crystal & functional & remark & material density [g/cm^3] \\
\hline
non-crystalline 49.3Al$_2$O$_3$–50.7ZrO$_2$ (mol%) & r²SCAN+rVV10 & a learned potential made the glass & 4.10 \\